First-principles data

r2SCAN run on titanium cobalt nickel silicide Ti2CoNi2Si4 in No. 156, neutral vacancy on the nickel sublattice (next to 5 Si and 3 Ti), 36-atom supercell, referenced to the pure elements finished: energy of formation = 2.24 eV
r2SCAN+D3(BJ) run on Li2HfBr6 in P-31m finished: volume = 26.3 Å^3/atom
r2SCAN run on calcium oxide CaO, germanium atom occupying an oxygen lattice site, sublattice concentration 1/27 finished: lattice parameter a = 4.850 Å, ⟨d⟩ from the doped site to its 6 NNs = 2.653 Å, lattice volume change on a per-atom basis = 3.514 %
HSE06 run on copper nickel tin antimonide CuNi3Sn2Sb in No. 8, neutral antisite nickel on the tin sublattice (6-fold site), supercell size: 35 atoms finished: electronic density of states near the Fermi level (within about 0.4 eV) = 0.370 states/eV per atom
PBEsol run on Co2PtNi2 in C2/m finished: volume = 11.4 Å^3/atom
r2SCAN run on Li3AgHg2Si2Se8 in P1 (remark: doubtful: it includes the strain energy of another functional's geometry) finished: formation energy from the elements = -0.72 eV per atom
rMS-RPBEl run on SrZnGa2Sn intermetallic in No. 44, (100)-oriented surface, film thickness 4.5 Å finished: electron work function = 3.66 eV
PBEsol run on TiMnCoGe in F-43m, neutral Mn-on-Ge antisite, 32-atom cell, from the pure elements (remark: doubtful) finished: energy of formation = 1.48 eV